{"formula": "zincblende GaAs(110) surface", "case": "t_film = 4.0 Å", "expt.": "surface energy = 0.76 J/m² (single crystal, (110) face, double cantilever beam)", "xc": "MACE-MPA-0+D3(BJ) (machine-learned potential)", "surface energy per unit area [J/m2]": 0.77}
{"formula": "half-Heusler YPtSb(110) surface", "case": "t_film = 13.9 Å", "xc": "GGA-PBEsol", "surface energy per unit area [J/m2]": 1.31}
{"formula": "rhombohedral Ga2PSb(11-20) surface", "sg": "R3m, #160", "case": "t_film = 6.1 Å", "xc": "GGA-PBE", "remark": "doubtful: it includes the strain energy of another functional's geometry", "surface energy per unit area [J/m2]": 0.48}
{"formula": "monoclinic PtNiAl2(100) surface", "sg": "P21, #4", "case": "t_film = 9.5 Å", "xc": "r²SCAN", "remark": "doubtful: it includes the strain energy of another functional's geometry", "surface energy per unit area [J/m2]": 1.70}
{"formula": "L12 La3In(111) surface", "sg": "Pm-3m, #221", "case": "t_film = 11.7 Å", "xc": "PET-OMat-S (machine-learned potential)", "surface energy per unit area [J/m2]": 0.60}
{"formula": "Li4NCl", "sg": "R-3m", "case": "(11-20) surface, 3.6 Å film", "xc": "GGA-PBEsol", "surface energy per unit area [J/m2]": 0.44}
{"formula": "orthorhombic Ga2NAs(100) surface", "sg": "Pmn21, #31", "case": "t_film = 3.6 Å", "xc": "GGA-PBEsol", "surface energy per unit area [J/m2]": 0.53}
{"formula": "trigonal MgZnO2(11-20) surface", "sg": "P3m1, #156", "case": "t_film = 4.9 Å", "xc": "GGA-PBE", "surface energy per unit area [J/m2]": 1.13}
{"formula": "monoclinic Na6ZnSn2(010) surface", "sg": "C2/m, #12", "case": "t_film = 8.1 Å", "xc": "PET-OMat-S (machine-learned potential)", "surface energy per unit area [J/m2]": 0.34}
{"formula": "dhcp Al(0001) surface", "sg": "P63/mmc, #194", "case": "t_film = 6.9 Å", "expt.": "Al (Fm-3m): mean surface energy = 0.98 J/m² (solid-vapor surface)", "xc": "EAM (force field)", "surface energy per unit area [J/m2]": 0.85}
{"formula": "NaAlGe", "sg": "P4/nmm", "case": "(100) surface, 10.4 Å film", "xc": "r²SCAN", "surface energy per unit area [J/m2]": 0.66}
{"formula": "alpha-WSi2(110) surface", "case": "t_film = 6.8 Å", "xc": "GGA-PBEsol", "surface energy per unit area [J/m2]": 2.53}
{"formula": "monoclinic IrPtSi2(010) surface", "sg": "P21/m, #11", "case": "t_film = 3.5 Å", "xc": "MACE-MPA-0 (machine-learned potential)", "surface energy per unit area [J/m2]": 1.27}
{"formula": "InGa2AlP4", "sg": "Cm", "case": "(010) surface, 9.8 Å film", "xc": "r²SCAN", "surface energy per unit area [J/m2]": 0.76}
{"formula": "tetragonal HfTaC2(110) surface", "sg": "P4/mmm, #123", "case": "t_film = 4.5 Å", "xc": "GGA-PBEsol", "surface energy per unit area [J/m2]": 2.06}
{"formula": "monoclinic Ni3Ga2Sn2(001) surface", "sg": "C2/m, #12", "case": "t_film = 14.7 Å", "xc": "LDA", "remark": "doubtful: it includes the strain energy of another functional's geometry", "surface energy per unit area [J/m2]": 1.06}
{"formula": "Heusler NbRu2Al(110) surface", "case": "t_film = 6.5 Å", "xc": "optB88-vdW", "remark": "doubtful: it includes the strain energy of another functional's geometry", "surface energy per unit area [J/m2]": 2.63}
{"formula": "hexagonal Hf3As2S3(10-10) surface", "sg": "P-62m, #189", "case": "t_film = 18.5 Å", "xc": "GGA-PBEsol", "surface energy per unit area [J/m2]": 1.57}
{"formula": "rhombohedral GaAlO3(0001) surface", "sg": "R-3, #148", "case": "t_film = 13.3 Å", "xc": "SevenNet-l3i5 (machine-learned potential)", "surface energy per unit area [J/m2]": 0.88}
{"formula": "trigonal CdZnSe2(11-20) surface", "sg": "P3m1, #156", "case": "t_film = 8.3 Å", "xc": "PW91", "remark": "doubtful: it includes the strain energy of another functional's geometry", "surface energy per unit area [J/m2]": 0.20}
{"formula": "monoclinic Mn2V2O7(110) surface", "sg": "C2/m, #12", "case": "t_film = 5.0 Å", "xc": "MACE-MPA-0 (machine-learned potential)", "surface energy per unit area [J/m2]": 0.47}
{"formula": "tetragonal TiRuO4(110) surface", "sg": "I41md, #109", "case": "t_film = 6.9 Å", "xc": "GGA-PBEsol", "surface energy per unit area [J/m2]": 1.39}
{"formula": "cubic InBi(110) surface", "sg": "F-43m, #216", "case": "t_film = 14.5 Å", "xc": "PET-MAD-S 1.6 (machine-learned potential)", "surface energy per unit area [J/m2]": 0.36}
{"formula": "tetragonal SrNi2As2(100) surface", "sg": "I4/mmm, #139", "case": "t_film = 4.2 Å", "xc": "GGA-PBE", "surface energy per unit area [J/m2]": 0.70}
{"formula": "fcc Pt(001) surface", "case": "t_film = 5.9 Å", "expt.": "Pt (Fm-3m): mean surface energy = 2.28 J/m² (at the melting point)", "xc": "PET-OMAD-S (machine-learned potential)", "surface energy per unit area [J/m2]": 2.06}
{"formula": "rhombohedral In4NAs3(11-20) surface", "sg": "R3m, #160", "case": "t_film = 6.1 Å", "xc": "GGA-PBEsol", "remark": "doubtful: it includes the strain energy of another functional's geometry", "surface energy per unit area [J/m2]": 0.51}
{"formula": "orthorhombic AgCuAl(010) surface", "sg": "Imm2, #44", "case": "t_film = 7.9 Å", "xc": "PET-OMat-S (machine-learned potential)", "surface energy per unit area [J/m2]": 1.28}
{"formula": "trigonal Hf2ZrC3(10-10) surface", "sg": "P-3m1, #164", "case": "t_film = 5.7 Å", "xc": "GGA-PBE", "surface energy per unit area [J/m2]": 3.78}
{"formula": "tetragonal In2GaP3(100) surface", "sg": "I-4m2, #119", "case": "t_film = 10.1 Å", "xc": "SevenNet-0 (machine-learned potential)", "surface energy per unit area [J/m2]": 0.56}
{"formula": "monoclinic CoNiGeSi(001) surface", "sg": "P21/m, #11", "case": "t_film = 17.6 Å", "xc": "LDA", "remark": "doubtful: it includes the strain energy of another functional's geometry", "surface energy per unit area [J/m2]": 2.04}
{"formula": "K2Zn6O7", "sg": "P42/mnm", "case": "(100) surface, 10.8 Å film", "xc": "r²SCAN", "surface energy per unit area [J/m2]": 0.77}
{"formula": "rhombohedral NaCrSe2(11-20) surface", "sg": "R-3m, #166", "case": "t_film = 7.4 Å", "xc": "SevenNet-0 (machine-learned potential)", "surface energy per unit area [J/m2]": 0.54}